## Rh self-diffusion along the Σ7 (321)[-111] symmetric tilt grain boundary in fcc Rh
RPBE results
remark: the same calculation in r2SCAN missed its lab check
V_Rh formation energy: 0.96 eV
rhodium self-interstitial formation energy: 1.58 eV